monoclinic C2N4S2 in C2/m, No. 12 was studied in HSE06+D3, where its magnetic moment per atom equals 0.0 Bohr magnetons per atom.

NaLiMg2As2 in P-4m2 was studied in r2SCAN+rVV10, where its magnetic moment per atom equals 0.0 Bohr magnetons per atom.

Within r2SCAN+rVV10, tetragonal ZrSiI in P4/nmm, No. 129 is found to have a magnetic moment per atom of 0.0 Bohr magnetons per atom.

cubic MgPtSi in P213, No. 198 was studied in DFT (r2SCAN), where its magnetic moment per atom equals 0.0 Bohr magnetons per atom.

Within DFT (r2SCAN), trigonal Hf3TcNi2Sb3 in P3m1, No. 156 is found to have a magnetic moment per atom of 0.0 Bohr magnetons per atom.

Within hybrid DFT (HSE06), NaMoO3F in P21/m is found to have a magnetic moment per atom of 0.0 Bohr magnetons per atom.

Within r2SCAN+rVV10, orthorhombic Tl2ZnAlTe5 in Imm2, No. 44 is found to have a magnetic moment per atom of 0.0 Bohr magnetons per atom.

Within DFT (r2SCAN), trigonal LaZnPO in P3m1, No. 156 is found to have a magnetic moment per atom of 0.0 Bohr magnetons per atom.

monoclinic NaLiGa2Te4 in C2/c, No. 15 was studied in r2SCAN+rVV10, where its magnetic moment per atom equals 0.0 Bohr magnetons per atom.

Within r2SCAN+rVV10, hexagonal RbBeP in P63/mmc, No. 194 is found to have a magnetic moment per atom of 0.0 Bohr magnetons per atom.

BaMg2IrH8 in R-3m was studied in r2SCAN+rVV10, where its magnetic moment per atom equals 0.0 Bohr magnetons per atom.

monoclinic Cu2SiTe2S in Cc, No. 9 was studied in r2SCAN+rVV10, where its magnetic moment per atom equals 0.0 Bohr magnetons per atom.

Within r2SCAN+rVV10, orthorhombic PbMgSi2Se6 in Fdd2, No. 43 is found to have a magnetic moment per atom of 0.0 Bohr magnetons per atom.

tetragonal BaCdBiF in P4/nmm, No. 129 was studied in DFT (r2SCAN), where its magnetic moment per atom equals 0.0 Bohr magnetons per atom.

Within DFT (r2SCAN), rhombohedral NaBi(TeO3)2 in R3, No. 146 is found to have a magnetic moment per atom of 0.0 Bohr magnetons per atom.

LuTe2 in Immm was studied in r2SCAN+rVV10, where its magnetic moment per atom equals 0.0 Bohr magnetons per atom.

Within DFT (r2SCAN), trigonal Pb3V4O13 in P3, No. 143 is found to have a magnetic moment per atom of 0.0 Bohr magnetons per atom.

orthorhombic LaNi2Al3 in Cmcm, No. 63 was studied in DFT (r2SCAN), where its magnetic moment per atom equals 0.0 Bohr magnetons per atom.

orthorhombic YBiTe6 in Amm2, No. 38 was studied in r2SCAN+rVV10, where its magnetic moment per atom equals 0.0 Bohr magnetons per atom.

monoclinic Li6O2(O2) in C2/m, No. 12 was studied in DFT (r2SCAN), where its magnetic moment per atom equals 0.0 Bohr magnetons per atom.

Within r2SCAN+rVV10, WMoTe2 in P-6 is found to have a magnetic moment per atom of 0.0 Bohr magnetons per atom.

Within optB86b-vdW, monoclinic HgIn2Te2Cl4 in P2/m, No. 10 is found to have a magnetic moment per atom of 0.0 Bohr magnetons per atom.

trigonal MgAl2As2Se2S2 in P-3m1, No. 164 was studied in optB86b-vdW, where its magnetic moment per atom equals 0.0 Bohr magnetons per atom.

hexagonal NaPd3Tl6 in P6/mmm, No. 191 was studied in DFT (r2SCAN), where its magnetic moment per atom equals 0.0 Bohr magnetons per atom.